DFT results

r2SCAN meta-GGA predicts that Dy10TiSi9O34 in Cm has a bulk modulus of 143 GPa. r2SCAN meta-GGA predicts that Zr2HfP in P42/n, no. 86 has a formation energy of -0.90 eV per atom. r2SCAN meta-GGA predicts that TmNb3MoS8 in Cmcm has a volume of 19.9 Å³ per atom. r2SCAN meta-GGA gives the (010) face of HgCu2GeSe3S in Cm, no. 8 an adsorption energy of whole H2 in r2SCAN of -0.05 eV.